aqueous reaction with reactants SiF3(SiH2F) and H2O2 and products SiF3(OSiH2F) and H2O, 1 mol dm⁻³ in pure water, undissociated forms, no explicit solvent / r2SCAN-D4/SMD//B3LYP-D4 (remark: checked against only a few measurements) / Gibbs energy of reaction at 25 °C: -569.2 kJ/mol
formation of Sc(OH)2(NH2)(H2O) and ScFCl2(H2O) from HF and Sc(OH)2(NHScCl2(H2O))(H2O) in aqueous solution, 1 mol dm⁻³ in pure water, undissociated forms, no explicit solvent / ωB97M-V/SMD//B3LYP-D4 (remark: checked against only a few measurements; the continuum hydrates HF too weakly) / Gibbs energy of reaction at 25 °C: -101.9 kJ/mol / electronic energy of reaction: -87.7 kJ/mol
aqueous reaction with reactants HF and SiF3(CF3) and products CHF3 and SiF4, 1 mol dm⁻³ in pure water, undissociated forms, no explicit solvent / PBE0-D3(BJ)/SMD//B3LYP-D4 (remark: checked against only a few measurements; the continuum hydrates HF too weakly) / Gibbs energy of reaction at 25 °C: -177.1 kJ/mol
reaction CH3C(O)OOH + [SiF3(SiH2BH3)]⁻ → CH3COOH + [SiF3(OSiH2BH3)]⁻ in aqueous solution, 1 mol dm⁻³ in pure water, undissociated forms, no explicit solvent / PBE0-D3(BJ)/SMD//B3LYP-D4 (remark: checked against only a few measurements) / Gibbs energy of reaction at 25 °C: -502.2 kJ/mol
aqueous conversion of H3PO4 and Ge(OH)(SiH3)3 into H2O and P(O)(OH)2(OGe(SiH3)3), 1 mol dm⁻³ in pure water, undissociated forms, no explicit solvent / ωB97M-V/C-PCM//B3LYP-D4 (remark: checked against only a few measurements) / Gibbs energy of reaction at 25 °C: -16.2 kJ/mol
aqueous reaction with reactants HF and Zn(OH)(SeH)(H2O)2 and products ZnF(OH)(H2O)2 and SeH2, 1 mol dm⁻³ in pure water, undissociated forms, no explicit solvent / DLPNO-CCSD(T)/CBS//B3LYP-D4 plus ωB97M-V/SMD solvation (remark: checked against only a few measurements; the continuum hydrates HF too weakly) / Gibbs energy of reaction at 25 °C: 12.4 kJ/mol
the aqueous reaction H3PO4 + Cd(OH)(TeH)(H2O)2 → P(O)(OH)2(OCd(OH)(H2O)2) + TeH2, undissociated molecules at 1 mol/L in pure water, no explicit solvent / ωB97M-V/C-PCM//B3LYP-D4 (remark: checked against only a few measurements) / Gibbs energy of reaction at 25 °C: 46.2 kJ/mol
aqueous conversion of H3PO4 and Si(SiH3)3(NHSiH3) into SiH3(NH2) and Si(SiH3)3(OP(O)(OH)2), 1 mol dm⁻³ in pure water, undissociated forms, no explicit solvent / r2SCAN-D4/SMD//B3LYP-D4 (remark: checked against only a few measurements) / Gibbs energy of reaction at 25 °C: -25.3 kJ/mol
the aqueous reaction Cl2 + SiH2(GeH3)2 → SiH2Cl(GeH3) + GeH3Cl, undissociated molecules at 1 mol/L in pure water, no explicit solvent / ωB97M-V/SMD//B3LYP-D4 (remark: checked against only a few measurements) / Gibbs energy of reaction at 25 °C: -329.1 kJ/mol / electronic energy of reaction: -328.7 kJ/mol
aqueous reaction with reactants NH2OH and SiF2(OH)(CH2SiH3) and products SiH3(CH3) and SiF2(OH)(ONH2), 1 mol dm⁻³ in pure water, undissociated forms, no explicit solvent / DLPNO-CCSD(T)/CBS//B3LYP-D4 plus ωB97M-V/SMD solvation (remark: checked against only a few measurements) / Gibbs energy of reaction at 25 °C: -73.0 kJ/mol
the aqueous reaction HF + ZrF3(OSi(OH)3) → Si(OH)4 + ZrF4, undissociated molecules at 1 mol/L in pure water, no explicit solvent / ωB97M-V/C-PCM//B3LYP-D4 (remark: checked against only a few measurements) / Gibbs energy of reaction at 25 °C: -31.5 kJ/mol
aqueous reaction with reactants Si(OH)2(CH3)(OSiH3) and S(O)2(OH)(OOH) and products Si(OH)2(OCH3)(OSiH3) and H2SO4, 1 mol dm⁻³ in pure water, undissociated forms, no explicit solvent / ωB97M-V/C-PCM//B3LYP-D4 (remark: checked against only a few measurements) / Gibbs energy of reaction at 25 °C: -349.8 kJ/mol
aqueous-solution reaction CH3C(O)OOH + SiF3(Ge(GeH3)3) ⇌ CH3COOH + SiF3(OGe(GeH3)3), read left to right, 1 mol dm⁻³ in pure water, undissociated forms, no explicit solvent / r2SCAN-D4/SMD//B3LYP-D4 (remark: checked against only a few measurements) / Gibbs energy of reaction at 25 °C: -437.4 kJ/mol
the aqueous reaction CH3C(O)OOH + Si(OH)3(Ge(SiH3)3) → CH3COOH + Si(OH)3(OGe(SiH3)3), undissociated molecules at 1 mol/L in pure water, no explicit solvent / r2SCAN-D4/SMD//B3LYP-D4 (remark: checked against only a few measurements) / Gibbs energy of reaction at 25 °C: -426.2 kJ/mol
reaction in water with HF and Si(NH2)3(NHSi(OH)3) as reactants and Si(NH2)4 and SiF(OH)3 as products, 1 mol dm⁻³ in pure water, undissociated forms, no explicit solvent / LC-ωPBE-D3(BJ)/SMD//B3LYP-D4 (remark: checked against only a few measurements; the continuum hydrates HF too weakly) / Gibbs energy of reaction at 25 °C: -59.3 kJ/mol
formation of Al(OH)2(NH2)(H2O) and AlFCl2(H2O) from HF and Al(OH)2(NHAlCl2(H2O))(H2O) in aqueous solution, 1 mol dm⁻³ in pure water, undissociated forms, no explicit solvent / PBE0-D3(BJ)/SMD//B3LYP-D4 (remark: checked against only a few measurements; the continuum hydrates HF too weakly) / Gibbs energy of reaction at 25 °C: -70.2 kJ/mol
aqueous reaction with reactants H2O and SiF2(OH)(GeH3) and products SiF2(OH)2 and GeH4, 1 mol dm⁻³ in pure water, undissociated forms, no explicit solvent / PBE0-D3(BJ)/SMD//B3LYP-D4 (remark: checked against only a few measurements) / Gibbs energy of reaction at 25 °C: -95.1 kJ/mol
aqueous reaction NH2OH + H15FOSi10 (SMILES O[Si]1(F)[SiH]2[SiH2][SiH]3[SiH2][SiH]([SiH2]2)[SiH2][SiH]1[SiH2]3) → H18FNO2Si10 (SMILES NO[Si](O)(F)[SiH]1[SiH2][SiH]2[SiH2][SiH2][SiH2][SiH]([SiH2]2)[SiH2]1), 1 mol dm⁻³ in pure water, undissociated forms, no explicit solvent / LC-ωPBE-D3(BJ)/SMD//B3LYP-D4 (remark: checked against only a few measurements) / Gibbs energy of reaction at 25 °C: -51.7 kJ/mol
aqueous reaction with reactants NH2OH and Ge(OH)3(GeH3) and products Ge(OH)3(ONH2) and GeH4, 1 mol dm⁻³ in pure water, undissociated forms, no explicit solvent / PBE0-D3(BJ)/SMD//B3LYP-D4 (remark: checked against only a few measurements) / Gibbs energy of reaction at 25 °C: 15.9 kJ/mol
aqueous reaction with reactants H2O2 and Zn(OH)(TeH)(H2O)2 and products H2O and Zn(OH)(OTeH)(H2O)2, 1 mol dm⁻³ in pure water, undissociated forms, no explicit solvent / LC-ωPBE-D3(BJ)/SMD//B3LYP-D4 (remark: checked against only a few measurements) / Gibbs energy of reaction at 25 °C: -184.0 kJ/mol
aqueous reaction with reactants HF and SiF3(CH2Cl) and products CH3Cl and SiF4, 1 mol dm⁻³ in pure water, undissociated forms, no explicit solvent / LC-ωPBE-D3(BJ)/SMD//B3LYP-D4 (remark: checked against only a few measurements; the continuum hydrates HF too weakly) / Gibbs energy of reaction at 25 °C: -116.0 kJ/mol
aqueous reaction with reactants H2O and Si(OH)3(SbH2) and products Si(OH)4 and SbH3, 1 mol dm⁻³ in pure water, undissociated forms, no explicit solvent / r2SCAN-D4/SMD//B3LYP-D4 (remark: checked against only a few measurements) / Gibbs energy of reaction at 25 °C: -94.4 kJ/mol
aqueous reaction HOOCCOOH + Zr(OH)3(OZr(OH)3) → Zr(OH)3(OC(O)(C(O)(OH))) + Zr(OH)4, 1 mol dm⁻³ in pure water, undissociated forms, no explicit solvent / r2SCAN-D4/SMD//B3LYP-D4 (remark: checked against only a few measurements) / Gibbs energy of reaction at 25 °C: -2.1 kJ/mol
aqueous reaction with reactants Br2 and Si(OH)2(SiH3)2 and products SiBr(OH)2(SiH3) and SiH3Br, 1 mol dm⁻³ in pure water, undissociated forms, no explicit solvent / ωB97M-V/C-PCM//B3LYP-D4 (remark: checked against only a few measurements) / Gibbs energy of reaction at 25 °C: -307.1 kJ/mol
aqueous reaction with reactants CH3C(O)OOH and SiH2(OH)(SiH3) and products CH3COOH and SiH(OH)2(SiH3), 1 mol dm⁻³ in pure water, undissociated forms, no explicit solvent / PBE0-D3(BJ)/SMD//B3LYP-D4 (remark: checked against only a few measurements) / Gibbs energy of reaction at 25 °C: -429.8 kJ/mol
aqueous reaction with reactants S(O)2(OH)(OOH) and SiH(SiH3)2(OSiH3) and products H2SO4 and SiH(SiH3)(OSiH3)2, 1 mol dm⁻³ in pure water, undissociated forms, no explicit solvent / r2SCAN-D4/SMD//B3LYP-D4 (remark: checked against only a few measurements) / Gibbs energy of reaction at 25 °C: -529.8 kJ/mol
aqueous reaction with reactants SiF3(SiH3) and NH2OH and products SiF3(ONH2) and SiH4, 1 mol dm⁻³ in pure water, undissociated forms, no explicit solvent / LC-ωPBE-D3(BJ)/SMD//B3LYP-D4 (remark: checked against only a few measurements) / Gibbs energy of reaction at 25 °C: -85.7 kJ/mol
aqueous reaction with reactants SiH3(NH2) and H2O2 and products SiH2(OH)(NH2) and H2O, 1 mol dm⁻³ in pure water, undissociated forms, no explicit solvent / LC-ωPBE-D3(BJ)/SMD//B3LYP-D4 (remark: checked against only a few measurements) / Gibbs energy of reaction at 25 °C: -439.6 kJ/mol
reaction in water with H2O and Si(OH)3(Si(GeH3)2(SiH3)) as reactants and Si(OH)4 and SiH(GeH3)2(SiH3) as products, 1 mol dm⁻³ in pure water, undissociated forms, no explicit solvent / PBE0-D3(BJ)/SMD//B3LYP-D4 (remark: checked against only a few measurements) / Gibbs energy of reaction at 25 °C: -94.7 kJ/mol
the aqueous reaction H2O2 + GeF(OH)(GeH3)2 → H2O + GeF(OH)(GeH3)(OGeH3), undissociated molecules at 1 mol/L in pure water, no explicit solvent / DLPNO-CCSD(T)/CBS//B3LYP-D4 plus ωB97M-V/SMD solvation (remark: checked against only a few measurements) / Gibbs energy of reaction at 25 °C: -383.1 kJ/mol
aqueous reaction H3PO4 + In(OH)2(NHInF2(H2O))(H2O) → P(O)(OH)2(OInF2(H2O)) + In(OH)2(NH2)(H2O), 1 mol dm⁻³ in pure water, undissociated forms, no explicit solvent / LC-ωPBE-D3(BJ)/SMD//B3LYP-D4 (remark: checked against only a few measurements) / Gibbs energy of reaction at 25 °C: -24.8 kJ/mol
the aqueous reaction HOCl + H16Si10 (SMILES [SiH2]1[SiH]2[SiH2][SiH]3[SiH2][SiH]1[SiH2][SiH]([SiH2]2)[SiH2]3) → HCl + H16OSi10 (SMILES O[SiH]1[SiH]2[SiH2][SiH]3[SiH2][SiH]([SiH2]2)[SiH2][SiH]1[SiH2]3), undissociated molecules at 1 mol/L in pure water, no explicit solvent / LC-ωPBE-D3(BJ)/SMD//B3LYP-D4 (remark: checked against only a few measurements) / Gibbs energy of reaction at 25 °C: -321.2 kJ/mol